First-principles data

Within LAK ΔSCF on r2SCAN geometries, an added N atom (bonded to 2 W at 1.97 to 2.14 Å and 2 Hf at 2.08 to 2.26 Å; 1.7 Å into the monoclinic HfO2(010) from the electrode's outer plane) at interstitial N (1.7 Å into the monoclinic HfO2(010) from the electrode's outer plane) in a stack of monoclinic HfO2(010) between W(110) electrodes with 5.6 more O per nm² (remark: atoms' shifts narrowly missed their lab check; one small model of the interface; atoms move off their sites; the oxide's binding energies are probably too high) is found to have a N 1s XPS peak position in binding energy (E_F = 0, calibrated to one measured peak) of 396.06 eV.